First-principles data

When interstitial O (charge -2; 6.4 Å into the amorphous InGaZnO4 from the interface; nearest its centre are O at 0.0 Å, Ga at 1.9 Å and In at 2.1 Å) in a stack of a-Al<sub>2</sub>O<sub>3</sub>/a-InGaZnO<sub>4</sub> stack is calculated with PBEsol on HSE06 geometries (remark: atoms' shifts narrowly missed their lab check; one small model of the interface; includes a wider rearrangement of the stack), the defect-induced initial-state In 3d core-level shift for one atom 3.1 Å from the defect center is -0.51 eV, the defect-induced initial-state O 1s core-level shift for one atom 3.4 Å from the defect center is -0.21 eV and the defect-induced initial-state In 3d core-level shift for one atom 3.4 Å from the defect center is -0.37 eV.

We ran PBEsol on HSE06 geometries on C on O's site with added H (charge +7; 2.9 Å into the amorphous InGa3Zn2O8 from the interface; nearest its centre are O at 0.9 Å, C at 1.5 Å and H at 1.5 Å) in a stack of a-HfO<sub>2</sub>/a-InGa<sub>3</sub>Zn<sub>2</sub>O<sub>8</sub> stack (remark: atoms' shifts narrowly missed their lab check; one small model of the interface; includes a wider rearrangement of the stack; an unsure alignment; atoms move off their sites) and found that its defect-induced initial-state In 3d core-level shift for one atom 2.9 Å from the defect center is 0.71 eV, its defect-induced initial-state O 1s core-level shift for one atom 2.9 Å from the defect center is 0.39 eV, its defect-induced initial-state O 1s core-level shift for one atom 3.1 Å from the defect center is 0.87 eV, its defect-induced initial-state O 1s core-level shift for one atom 3.5 Å from the defect center is 0.36 eV, its defect-induced initial-state O 1s core-level shift for one atom 3.6 Å from the defect center is 0.58 eV and its defect-induced initial-state Zn 2p core-level shift for one atom 4.0 Å from the defect center is 1.15 eV.